compound & system & theory & remark & minimum Ir–Ir bond length [Å] & largest bonded Ir–Ir distance [Å] & bond length between surface Ir and adsorbate Mg [Å] \\
\hline
clean (111) surface of iridium & surface Ir atom (bonded to 9 Ir, and to Mg of the adsorbate; level with the adsorbate-free surface's top heavy atom; one of 3 alike) beside reacted MgCp2 (split into C5H5Mg (on Ir) and C5H5 (on Ir)), adsorption density 0.98 nm⁻² & r2SCAN+rVV10 & other products may be lower & 2.68 & 2.76 & 2.83 \\